First-principles data

crystal	case	theory	total spin-up minus spin-down population of the C atoms [electrons]	total spin-up minus spin-down population of the N atoms [electrons]	total spin-up minus spin-down population of the Si atoms [electrons]
4H-carborundum	N-on-C substitution complexed with the N interstitial, 4H host, nearly Cs-symmetric S = 1/2 center at the carbon k site, net charge +1	DD-PBE0 on HSE06 geometries	0.79	0.08	0.13